Calculated properties

According to HSE06+D3(BJ), C2Cl4N3P [Cmcm] (at 2 gigapascals) has a computed Eg of 4.67 eV.

At the PBEsol+DMFT level, Mo3TaS7Te [P3m1] shows a maximum PM-phase persistent d-shell moment of 0.075 μB, a max. instantaneous d moment of 1.751 μB and a quasiparticle mass renormalization of 1.012.

At the PBEsol+D3 level, BiHgBa [P63/mmc] shows a density of electronic states g(E) within roughly 0.2 eV on either side of the Fermi level of 0.487 states/eV per atom.

At the r²SCAN level, ordered Ba0.25Sr0.75PtTe [C2/m] (-1% strain applied along the [010] axis) shows a unit-cell parameter a of 19.46 angstrom, a cell length b of 4.575 angstrom, a cell length c of 8.049 angstrom, a D_calc of 8.609 g/cc, a ⟨dNN⟩ of 2.913 angstrom and a shortest Ba–neighbor distance in the first coordination shell of 3.496 angstrom.

At the PBEsol level, In5Sc3 [Cmmm] (remark: without LO-TO splitting) shows a maximum zone-center phonon frequency (no LO-TO splitting) of 230 1/cm.

At the r²SCAN level, BiGaTe2 [R-3m] shows a unit-cell parameter a of 4.452 angstrom, a cell length c of 21.70 angstrom, a D_calc of 7.140 g/cc and a ⟨dNN⟩ of 3.128 angstrom.

At the r²SCAN level, In2BSbAs2 [Imm2] (+0.5% uniaxial strain along [100]) shows a volume of 25.0 Å3/atom.

At the PET-OMat-S (machine-learned potential) level, Rb2Cu2HfTe4 [C2/m] shows a frequency of the lowest Γ-point optical mode (negative values denote imaginary frequencies) of 17.20 1/cm.

According to PBEsol, InHgSb [C2/m] (with the lattice vectors of HgBiSb) has a ⟨dNN⟩ of 3.018 angstrom and an average of the 6 shortest interatomic distances from the In site of 3.093 angstrom.

At the HSE06+BSE level, Cs2TlAlCl6 [Fm-3m] shows a binding energy of the first direct exciton of 0.935 eV, an energy of the lowest optically active exciton of 4.410 eV and a refractive index at 589 nm including excitonic effects of 1.957.

According to optPBE-vdW, Co10WNb [P312] has a volume of 11.7 Å3/atom.

According to LDA, HgAg2Br2I2 [P1] has an effective mass of electrons of 0.17 m0.

At the PBEsol level, ScTaPt4Ga2 [P-6m2] (at 6 GPa) shows a volume of 15.9 Å3/atom.

According to PBEsol, Mn3NbHf2 [R-3m] has a density of electronic states g(E) within roughly 0.2 eV on either side of the Fermi level of 0.934 states/eV per atom, a spin polarization around the Fermi energy of 30.76 %, an arithmetic mean of the Voigt and Reuss shear moduli of 55.94 GPa, an isotropic Young's modulus in the Voigt–Reuss–Hill (VRH) scheme of 152.4 GPa, a stiffness matrix element C11 of 254.6 GPa and a stiffness matrix element C12 of 136.9 GPa.

According to r²SCAN, Co2Au2TeO6 [C2/m] (+4.5% equibiaxial strain in (010), other strain components zero) has a ⟨dNN⟩ of 2.013 angstrom, a shortest Te–neighbor distance in the first coordination shell of 1.927 angstrom and a first-shell Te bond distance (max.) of 2.005 angstrom.

According to PBEsol+D3(BJ), MgCaSrPAs [Cmc21] ((100) biaxial strain, ε = +1.2%) has an effective mass of electrons of 0.33 m0.